DFT results

We ran the Bethe-Salpeter equation for an X-ray absorption spectrum (on r2SCAN's bands) on CsLa₂AgS₄ (Cmcm) (element: S, site: S1) (remark: at one of S's 3 sites) and found that its Bethe–Salpeter S 1s photoabsorption cross section at the lowest-energy peak is 0.24 Mb. When AgAlSnS₄ (I-4) is calculated with the Bethe-Salpeter equation for an X-ray absorption spectrum (on r2SCAN's bands), the Bethe–Salpeter S 1s photoabsorption cross section at the lowest-energy peak is 0.21 Mb. When Na₂Pb₃S₄ (C2/m) is calculated with the Bethe-Salpeter equation for an X-ray absorption spectrum (on r2SCAN's bands), the Bethe–Salpeter S 1s photoabsorption cross section at the lowest-energy peak is 0.24 Mb. We ran the Bethe-Salpeter equation for an X-ray absorption spectrum (on r2SCAN's bands) on ScIn₃S₆ (I4₁/amd) (element: S) (remark: at one of S's 3 sites) and found that its Bethe–Salpeter S 1s photoabsorption cross section at the lowest-energy peak is 0.20 Mb. We ran the Bethe-Salpeter equation for an X-ray absorption spectrum (on r2SCAN's bands) on Li₅BiS₄ (Immm) (remark: at one of S's 2 sites) and found that its Bethe–Salpeter S 1s photoabsorption cross section at the lowest-energy peak is 0.24 Mb. We ran the Bethe-Salpeter equation for an X-ray absorption spectrum (on r2SCAN's bands) on olivine-type MgAl₂S₄ (remark: at one of S's 3 sites) and found that its Bethe–Salpeter S 1s photoabsorption cross section at the lowest-energy peak is 0.19 Mb. We ran the Bethe-Salpeter equation for an X-ray absorption spectrum (on r2SCAN's bands) on PrSmS3 (Pnma) (remark: at one of S's 3 sites) and found that its Bethe–Salpeter S 1s photoabsorption cross section at the lowest-energy peak is 0.20 Mb. When ordered GeTe₀.₇₅S₀.₂₅ (Pmn2₁) is calculated with the Bethe-Salpeter equation for an X-ray absorption spectrum (on r2SCAN's bands), the Bethe–Salpeter S 1s photoabsorption cross section at the lowest-energy peak is 0.40 Mb. When Li₂ZrS₃ (C2/m) is calculated with the Bethe-Salpeter equation for an X-ray absorption spectrum (on r2SCAN's bands) (remark: at one of S's 2 sites), the Bethe–Salpeter S 1s photoabsorption cross section at the lowest-energy peak is 0.13 Mb. When ZnGaAsS (R3m) is calculated with the Bethe-Salpeter equation for an X-ray absorption spectrum (on r2SCAN's bands), the Bethe–Salpeter S 1s photoabsorption cross section at the lowest-energy peak is 0.32 Mb. When BiCdS₂Cl (Pnma) is calculated with the Bethe-Salpeter equation for an X-ray absorption spectrum (on r2SCAN's bands) (remark: at one of S's 2 sites), the Bethe–Salpeter S 1s photoabsorption cross section at the lowest-energy peak is 0.34 Mb. When wallisite (TlPbCuAs₂S₅) (element: S, site: S2) is calculated with the Bethe-Salpeter equation for an X-ray absorption spectrum (on r2SCAN's bands) (remark: at one of S's 5 sites), the Bethe–Salpeter S 1s photoabsorption cross section at the lowest-energy peak is 0.28 Mb.